Computed values

| formula | space group | method | result |
|---|---|---|---|
| KCrS₂O₈ | No. 147 | r2SCAN+U | DOS effective mass md* of the conduction band 29 m_e; conduction band effective density of states Nc at 300 K 4e+21 cm^-3; E(next same-spin CB) − E(lowest CB) 0.00 eV; energy of the opposite-spin conduction band minimum above the CBM 0.78 eV; hole effective mass mp* 12 m_e; m*_DOS,h 12 m_e |
| LaBi2O4At | P4/mmm | r²SCAN | DOS effective mass md* of the conduction band 0.22 m_e; conduction band effective density of states Nc at 300 K 2.5e+18 cm^-3; energy separation to the next conduction band 1.80 eV; hole effective mass mp* 0.57 m_e; m*_DOS,h 2.7 m_e; effective density of states in the valence band at 300 K 1.1e+20 cm^-3 |